With r²SCAN on HSE06 geometries, we obtain for S on C's site next to a vacancy of Si in 4H-SiC (P63mc) (4H polytype, charge +1, spin 3/2, on the hexagonal site of Si and the quasi-cubic site of C, about Cs symmetry, nucleus: Si with 4 C at 1.84 to 1.89 Å, 1.84 Å from the atom with the most spin) (remark: a state with opposed spins is lower; the ground state is unsure; the isotropic part lacks core polarization) an A_iso(²⁹Si) of 11.4 MHz and an anisotropic part b of the silicon-29 hyperfine interaction (where A∥ = a + 2b) of 0.23 MHz.
With HSE06, we obtain for substitutional Se neighboring an interstitial Ni atom in c-Si (charge +1, spin 1/2, about Cs symmetry, nucleus: Si with 4 Si at 2.35 to 2.36 Å, 5.8 Å from the atom with the most spin, mean of 2 alike) (remark: probably depends on the cell's size; the isotropic part lacks core polarization) an A_iso(²⁹Si) of -16.0 MHz and an anisotropic part b of the silicon-29 hyperfine interaction (where A∥ = a + 2b) of -0.48 MHz.